the thallium thulium bismuth telluride Tl<sub>5</sub>Tm<sub>2</sub>Bi<sub>3</sub>Te<sub>10</sub> in Cmcm was studied in r2SCAN+rVV10, where its formation enthalpy equals -0.65 eV/atom.
Cu2NiSnS4 in I-4 was studied in DFT-r2SCAN, where its formation enthalpy equals -0.42 eV/atom.
Within DFT-r2SCAN, the gadolinium gold silicide GdAuSi in P6<sub>3</sub>/mmc is found to have a formation enthalpy of -0.88 eV/atom.
Within DFT-r2SCAN, intermetallic LuHfReNi in F-43m is found to have a formation enthalpy of -0.25 eV/atom.
Within r2SCAN+rVV10, silver bismuth ditelluride in P6<sub>3</sub>mc is found to have a formation enthalpy of -0.17 eV/atom.
Within DFT-r2SCAN, the titanium iron ruthenium germanide Ti<sub>3</sub>Fe<sub>2</sub>RuGe<sub>3</sub> in Amm2 is found to have a formation enthalpy of -0.56 eV/atom.
Within r2SCAN+U, the nickel iron fluoride NiFeF<sub>6</sub> in R32 is found to have a formation enthalpy of -2.22 eV/atom.
Within DFT-r2SCAN, the tantalum ruthenium carbide Ta<sub>4</sub>RuC<sub>3</sub> in P-6m2 is found to have a formation enthalpy of -0.55 eV/atom.
the cesium thallium lead fluoride CsTlPb<sub>2</sub>F<sub>6</sub> in R3 was studied in r2SCAN+rVV10, where its formation enthalpy equals -2.50 eV/atom.
intermetallic LaZnSn in P6<sub>3</sub>/mmc was studied in DFT-PBE, where its formation enthalpy equals -0.62 eV/atom.
the lithium barium antimonide LiBaSb in I4<sub>1</sub>md was studied in HSEsol, where its formation enthalpy equals -1.06 eV/atom.
the sodium germanide Na<sub>2</sub>Ge in P4/nmm was studied in DFT-PBE, where its formation enthalpy equals 0.13 eV/atom.
Within DFT-r2SCAN, Cu₂ZnTiS₄ in No. 28 is found to have a formation enthalpy of -0.90 eV/atom.
Within DFT-r2SCAN, intermetallic GdAg<sub>2</sub> in I4/mmm is found to have a formation enthalpy of -0.25 eV/atom.
DySI in Pmmn was studied in rev-vdW-DF2, where its formation enthalpy equals -1.85 eV/atom.
Within r2SCAN+rVV10, intermetallic Ba<sub>2</sub>Pd in P-3m1 is found to have a formation enthalpy of -0.40 eV/atom.
Within DFT-r2SCAN, CaPtO3 in Cmcm is found to have a formation enthalpy of -1.79 eV/atom.
gaspéite (nickelous carbonate) was studied in DFT-r2SCAN, where its formation enthalpy equals -1.41 eV/atom. Experimentally, NiCO3 (R-3c) has a formation enthalpy of -162.5 kcal/mol (298 K).
Within r2SCAN+U+rVV10, the rubidium manganese chloride Rb<sub>2</sub>MnCl<sub>6</sub> in Fm-3m is found to have a formation enthalpy of -1.67 eV/atom.
Within r2SCAN+U+rVV10, the francium iron chloride Fr<sub>7</sub>Fe<sub>2</sub>Cl<sub>11</sub> in C2/m is found to have a formation enthalpy of -1.91 eV/atom.
Hf2MnCu in P4/mmm was studied in DFT-r2SCAN, where its formation enthalpy equals -0.09 eV/atom.
intermetallic Sc<sub>5</sub>Mg<sub>2</sub>Rh<sub>2</sub>Cd<sub>3</sub> in F-43m (no spin) was studied in DFT-r2SCAN, where its formation enthalpy equals -0.42 eV/atom.
caesium cadmium triiodide in Cmmm was studied in DFT-HSE06, where its formation enthalpy equals -1.11 eV/atom.
the sodium lithium tantalum telluride NaLi<sub>2</sub>TaTe<sub>4</sub> in P-42m was studied in r2SCAN+rVV10, where its formation enthalpy equals -0.72 eV/atom.
Within r2SCAN+rVV10, the lead manganese ruthenium oxide Pb<sub>3</sub>Mn<sub>2</sub>Ru<sub>2</sub>O<sub>12</sub> in P-4m2 is found to have a formation enthalpy of -1.38 eV/atom.
Within r2SCAN+rVV10, BaSrBi3 in Pnna is found to have a formation enthalpy of -0.90 eV/atom.
Cu3Au-type Mn<sub>3</sub>Sb was studied in DFT-r2SCAN, where its formation enthalpy equals -0.08 eV/atom.
Within HSEsol, Rb<sub>2</sub>AgIBr<sub>2</sub> in Pnma is found to have a formation enthalpy of -1.37 eV/atom.
PtSbI in F-43m was studied in r2SCAN+rVV10, where its formation enthalpy equals -0.34 eV/atom.
Within r2SCAN+rVV10, Na3As in P63/mmc is found to have a formation enthalpy of -0.54 eV/atom. In experiments on Na3As (P63/mmc), the formation enthalpy is -217.7 kJ/mol.
Sr<sub>2</sub>P<sub>2</sub>TeS<sub>5</sub> in P1 was studied in r2SCAN+rVV10, where its formation enthalpy equals -1.22 eV/atom.
Ba<sub>4</sub>N<sub>2</sub>Se in Cmcm was studied in DFT-r2SCAN, where its formation enthalpy equals -1.05 eV/atom.